First-principles data

formula	system	method	remark	⁷¹Ga quadrupolar coupling constant C_Q [MHz]
amorphous InGaZnO$_{4}$ quenched at 3 K/ps	Ga atom (bonded to 4 O; to 5 O without the defect; 3.81 Å from the defect) at an O vacancy holding one H (charge +1; as H on metal; the missing O was bonded to 2 In and 1 Ga; nearest metals Ga at 1.9 Å, In at 2.0 Å, In at 2.4 Å, Ga at 3.3 Å and Zn at 3.4 Å)	HSE06 on r2SCAN geometries	such values missed their lab check; a learned potential made the glass	19.2